Within DFT-PBE, VTa2Si6 (space group C222, No. 21) (-3% biaxial strain parallel to (001)) is found to have a maximum first-shell Si–neighbour separation r_max of 2.757 Å and a lattice strain Δd/d0 of the (001) planes of 1.254 %.
SnSiO4 (space group P21) (at 4.5 GPa) was studied in DFT-PBE, where its maximum first-shell Si–neighbour separation r_max equals 1.649 Å and its ΔV/V equals -19.85 %.